Relaxed structures from a DFT study of Li on Ga's site next to Si on Ga's site in GaN (P63mc)

They can include metastable forms, forms that only their symmetry keeps from distorting, and reference structures, such as a clean host or a free molecule. Many lattices were held, and may come from another functional. Learned potentials proposed many of the starting structures, and made any amorphous part.

A supercell with the defect (76 Ga, 1 Li, 78 N and 1 Si atoms, net moment 1 μB), relaxed in HSE06:
156
Lattice="11.1438 -2.7574 5.1846 -1.592 -8.2721 10.3692 6.3679 -5.5148 -10.3692" pbc="T T T"
N 7.954 -6.431 -8.415
Ga 6.367 -7.358 -7.773
N 6.367 -7.368 -5.811
N 9.55 -7.351 -5.825
N 12.735 -7.354 -5.824
N 4.78 -4.594 -5.837
Ga 6.347 -9.202 -5.167
Ga 9.542 -9.188 -5.18
Ga 4.78 -6.431 -5.187
Ga 7.956 -6.439 -5.182
Ga 11.142 -6.436 -5.185
N 6.219 -9.275 -3.174
N 9.516 -9.194 -3.232
N 12.726 -9.193 -3.23
N 15.918 -9.196 -3.228
N 7.941 -6.461 -3.234
N 4.775 -6.43 -3.241
N 11.138 -6.438 -3.232
N 3.183 -3.667 -3.238
N 6.368 -3.681 -3.231
Si 4.755 -10.122 -2.579
Ga 11.124 -10.106 -2.587
Ga 14.321 -10.11 -2.591
Ga 9.542 -7.358 -2.585
Ga 12.732 -7.354 -2.594
Ga 15.923 -7.353 -2.61
Ga 4.772 -4.592 -2.586
Ga 7.953 -4.614 -2.584
Ga 7.941 -10.129 -2.534
Ga 6.343 -7.356 -2.535
N 4.671 -10.17 -0.854
N 6.37 -12.867 -0.644
N 8.014 -10.149 -0.638
N 11.161 -10.107 -0.637
N 14.336 -10.119 -0.631
N 3.185 -7.351 -0.644
N 9.558 -7.351 -0.636
N 12.743 -7.353 -0.639
N 6.364 -7.285 -0.639
N 4.763 -4.576 -0.637
N 7.976 -4.583 -0.635
N 11.15 -4.595 -0.64
N 3.178 -1.832 -0.64
Li 6.35 -9.201 -0.271
Ga 4.781 -11.922 -0.051
Ga 14.346 -11.956 -0.012
Ga 7.97 -11.926 -0.011
Ga 11.145 -11.944 -0.008
Ga 9.527 -9.204 -0.016
Ga 12.741 -9.194 -0.005
Ga 7.94 -6.45 -0.015
Ga 4.801 -6.437 -0.012
Ga 11.142 -6.439 -0.004
Ga 14.331 -6.43 -0.009
Ga 3.179 -3.671 -0.001
Ga 6.371 -3.685 -0.007
Ga 1.589 -0.912 -0.002
N 4.778 -11.939 1.915
N 3.192 -9.195 1.915
N 9.556 -14.712 1.953
N 7.976 -11.962 1.954
N 11.176 -11.952 1.952
N 14.452 -12.022 1.98
N 9.574 -9.191 1.954
N 12.761 -9.212 1.952
N 1.592 -6.434 1.956
N 4.77 -6.42 1.953
N 7.977 -6.416 1.954
N 11.153 -6.434 1.954
N 3.175 -3.671 1.957
N 6.371 -3.676 1.952
N 9.572 -3.646 1.953
N 6.378 -9.185 2.198
Ga 6.371 -12.862 2.579
Ga 9.57 -12.877 2.588
Ga 12.754 -12.881 2.601
Ga 4.731 -10.135 2.597
Ga 8.022 -10.14 2.59
Ga 11.161 -10.111 2.59
Ga 14.356 -10.113 2.598
Ga 3.19 -7.355 2.577
Ga 9.558 -7.352 2.587
Ga 12.745 -7.359 2.588
Ga 6.375 -7.283 2.589
Ga 1.588 -4.594 2.597
Ga 4.77 -4.584 2.59
Ga 7.973 -4.578 2.587
Ga 11.149 -4.593 2.592
Ga 3.181 -1.833 2.592
Ga 6.368 -1.842 2.592
N 14.325 -15.637 4.546
N 6.363 -12.871 4.538
N 9.551 -12.87 4.544
N 12.722 -12.866 4.544
N 1.595 -10.104 4.534
N 4.771 -10.113 4.549
N 11.147 -10.109 4.545
N 3.183 -7.354 4.536
N 9.552 -7.353 4.546
N 12.736 -7.356 4.542
N 4.768 -4.591 4.548
N 7.959 -4.593 4.544
N 11.144 -4.597 4.544
N 7.966 -10.116 4.551
N 6.366 -7.344 4.55
N 1.577 -4.59 4.559
Ga 14.351 -11.958 5.133
Ga 12.736 -14.706 5.179
Ga 4.776 -11.956 5.188
Ga 7.956 -11.959 5.184
Ga 11.14 -11.947 5.182
Ga 3.179 -9.186 5.187
Ga 6.371 -9.189 5.178
Ga 9.558 -9.19 5.182
Ga 12.742 -9.193 5.183
Ga 1.595 -6.432 5.184
Ga 4.768 -6.429 5.186
Ga 7.964 -6.429 5.181
Ga 11.148 -6.435 5.178
Ga 6.364 -3.677 5.185
Ga 9.553 -3.681 5.184
N 12.734 -14.707 7.133
N 7.953 -11.957 7.139
N 11.14 -11.947 7.138
N 3.183 -9.191 7.137
N 6.368 -9.191 7.136
N 9.55 -9.194 7.136
N 1.592 -6.436 7.129
N 4.772 -6.433 7.14
N 7.957 -6.432 7.135
N 11.144 -6.434 7.132
Ga 9.549 -12.873 7.776
Ga 12.735 -12.865 7.76
Ga 1.586 -10.101 7.776
Ga 4.776 -10.114 7.776
Ga 7.958 -10.115 7.775
Ga 11.143 -10.109 7.776
Ga 3.183 -7.352 7.785
Ga 6.366 -7.351 7.777
Ga 9.552 -7.352 7.758
Ga 0.009 -7.329 7.782
N 4.783 -10.114 9.729
N 7.972 -10.1 9.738
N 11.138 -10.102 9.738
N 3.198 -7.372 9.735
N 6.381 -7.351 9.739
N 9.554 -7.351 9.707
Ga 7.967 -11.945 10.365
Ga 11.144 -11.946 10.363
Ga 3.187 -9.198 10.366
Ga 6.368 -9.193 10.365
Ga 9.554 -9.17 10.357
N 11.134 -11.921 12.319
N 6.372 -9.191 12.32
N 9.552 -9.046 12.349
Ga 7.96 -10.088 12.973
